AuI (gold(I) iodide) (space group P42/ncm), holes
functional: HSE06+SOC
Seebeck coefficient S at room temperature and doping concentration 1e+18 cm⁻³: 397 μV K⁻¹
Seebeck coefficient S at room temperature and doping concentration 1e+19 cm⁻³: 208 μV K⁻¹
Seebeck coefficient S at room temperature and doping concentration 1e+20 cm⁻³: 68 μV K⁻¹
Seebeck coefficient S at room temperature and doping concentration 1e+21 cm⁻³: 44 μV K⁻¹

chalcopyrite InAlAs2 (space group I-42d), electrons
functional: r2SCAN+SOC
Seebeck coefficient S at room temperature and doping concentration 1e+18 cm⁻³: -191 μV K⁻¹
Seebeck coefficient S at room temperature and doping concentration 1e+19 cm⁻³: -61 μV K⁻¹
Seebeck coefficient S at room temperature and doping concentration 1e+20 cm⁻³: -56 μV K⁻¹

MgHf2O5 (space group Cmcm), electrons
functional: HSE06+SOC
Seebeck coefficient S at room temperature and doping concentration 1e+18 cm⁻³: -402 μV K⁻¹
Seebeck coefficient S at room temperature and doping concentration 1e+19 cm⁻³: -212 μV K⁻¹
Seebeck coefficient S at room temperature and doping concentration 1e+20 cm⁻³: -85 μV K⁻¹
Seebeck coefficient S at room temperature and doping concentration 1e+21 cm⁻³: -44 μV K⁻¹

Mg2Sn2AsP3 (space group C2), electrons
functional: r2SCAN+SOC
Seebeck coefficient S at room temperature and doping concentration 1e+18 cm⁻³: -259 μV K⁻¹
Seebeck coefficient S at room temperature and doping concentration 1e+19 cm⁻³: -100 μV K⁻¹
Seebeck coefficient S at room temperature and doping concentration 1e+20 cm⁻³: -99 μV K⁻¹
Seebeck coefficient S at room temperature and doping concentration 1e+21 cm⁻³: -64 μV K⁻¹

BaCa6O(PO4)4 (space group R-3m), holes
functional: HSE06+SOC
remark: The holes are so heavy that they may hop rather than move in bands, which the calculation assumes
Seebeck coefficient S at room temperature and doping concentration 1e+18 cm⁻³: 813 μV K⁻¹
Seebeck coefficient S at room temperature and doping concentration 1e+19 cm⁻³: 614 μV K⁻¹
Seebeck coefficient S at room temperature and doping concentration 1e+20 cm⁻³: 415 μV K⁻¹
Seebeck coefficient S at room temperature and doping concentration 1e+21 cm⁻³: 211 μV K⁻¹

Sr4Sn4O11 (space group Pm), electrons
functional: r2SCAN+SOC
remark: The undoped crystal's own electrons and holes change the coefficient by 10 μV/K or more up to 10¹⁹ per cm³ at 600 K and up to 10¹⁹ at 900 K, and the second set's often at heavier doping and lower temperature too. Those values hang on the gap, and on giving electrons and holes the same relaxation time. r2SCAN usually makes a gap too narrow. HSE06 gives these bands a gap of 0.64 eV
Seebeck coefficient S at room temperature and doping concentration 1e+18 cm⁻³: -369 μV K⁻¹
Seebeck coefficient S at room temperature and doping concentration 1e+19 cm⁻³: -183 μV K⁻¹
Seebeck coefficient S at room temperature and doping concentration 1e+20 cm⁻³: -54 μV K⁻¹

C6H12CaO14P2 (space group P-1), holes
functional: HSE06+SOC
remark: The holes are so heavy that they may hop rather than move in bands, which the calculation assumes
Seebeck coefficient S at room temperature and doping concentration 1e+18 cm⁻³: 791 μV K⁻¹
Seebeck coefficient S at room temperature and doping concentration 1e+19 cm⁻³: 593 μV K⁻¹
Seebeck coefficient S at room temperature and doping concentration 1e+20 cm⁻³: 394 μV K⁻¹
Seebeck coefficient S at room temperature and doping concentration 1e+21 cm⁻³: 192 μV K⁻¹

Na2SrMg(PO4)2 (space group C2/c), holes
functional: HSE06+SOC
remark: The holes are so heavy that they may hop rather than move in bands, which the calculation assumes
Seebeck coefficient S at room temperature and doping concentration 1e+18 cm⁻³: 751 μV K⁻¹
Seebeck coefficient S at room temperature and doping concentration 1e+19 cm⁻³: 553 μV K⁻¹
Seebeck coefficient S at room temperature and doping concentration 1e+20 cm⁻³: 356 μV K⁻¹
Seebeck coefficient S at room temperature and doping concentration 1e+21 cm⁻³: 166 μV K⁻¹

CdZnS2 (space group P-4m2), electrons
functional: HSE06+SOC
Seebeck coefficient S at room temperature and doping concentration 1e+18 cm⁻³: -280 μV K⁻¹
Seebeck coefficient S at room temperature and doping concentration 1e+19 cm⁻³: -111 μV K⁻¹
Seebeck coefficient S at room temperature and doping concentration 1e+20 cm⁻³: -29 μV K⁻¹

Cu2InBSe4 (space group I-4), holes
functional: r2SCAN+SOC
remark: The undoped crystal's own electrons and holes change the coefficient by 10 μV/K or more up to 10¹⁸ per cm³ at 900 K, and the second set's often at heavier doping and lower temperature too. Those values hang on the gap, and on giving electrons and holes the same relaxation time. r2SCAN usually makes a gap too narrow. HSE06 gives these bands a gap of 1.63 eV
Seebeck coefficient S at room temperature and doping concentration 1e+18 cm⁻³: 604 μV K⁻¹
Seebeck coefficient S at room temperature and doping concentration 1e+19 cm⁻³: 408 μV K⁻¹
Seebeck coefficient S at room temperature and doping concentration 1e+20 cm⁻³: 226 μV K⁻¹
Seebeck coefficient S at room temperature and doping concentration 1e+21 cm⁻³: 100 μV K⁻¹

Mg3MoN4 (space group C2/m), electrons
functional: r2SCAN+SOC
Seebeck coefficient S at room temperature and doping concentration 1e+18 cm⁻³: -574 μV K⁻¹
Seebeck coefficient S at room temperature and doping concentration 1e+19 cm⁻³: -378 μV K⁻¹
Seebeck coefficient S at room temperature and doping concentration 1e+20 cm⁻³: -193 μV K⁻¹
Seebeck coefficient S at room temperature and doping concentration 1e+21 cm⁻³: -76 μV K⁻¹

Zr2TeS3 (space group C2/m), electrons
functional: HSE06+SOC
Seebeck coefficient S at room temperature and doping concentration 1e+18 cm⁻³: -583 μV K⁻¹
Seebeck coefficient S at room temperature and doping concentration 1e+19 cm⁻³: -388 μV K⁻¹
Seebeck coefficient S at room temperature and doping concentration 1e+20 cm⁻³: -199 μV K⁻¹
Seebeck coefficient S at room temperature and doping concentration 1e+21 cm⁻³: -76 μV K⁻¹